Cleavage fracture on a (111) plane decorated with In_Si substitutional defects in silicon (Si) (Fd$\bar{3}$m, No. 227) (In areal density 1.95 nm⁻², i.e. 1 per 4 in-plane primitive cells, uncharged cell, interlayer spacing 2.36 Å at the cut) was studied in r²SCAN+rVV10 on r²SCAN geometries (remark: not checked against measurements), where its change in rigid work of separation per In atom relative to the pure crystal equals -0.54 eV, its ideal cleavage strength (rigid separation, estimated at the opening where the r2SCAN stress peaks) equals 21.3 GPa and its relative change in cohesive strength vs. the pure crystal (estimated at the r2SCAN peak-stress separation) equals -6.3 %.